Crystal, Symmetry, Method, Effective mass of electrons [m₀]
glaserite-type Tl2MoO4, -, DFT (r2SCAN), 2.15
LuInGa2O6, Cm, DFT (r2SCAN), 0.30
PbSnI4, Pmm2, DFT (r2SCAN), 0.24
YGaSe3, Cmc21, DFT (r2SCAN), 0.43
RhTe6Cl3, R-3c, r2SCAN+rVV10, 0.96
CuSe2Cl, P21/c, r2SCAN+D4, 1.01
YAgO2, P63/mmc, DFT (r2SCAN), 0.65
SiPCl, Pmn21, r2SCAN+rVV10, 0.36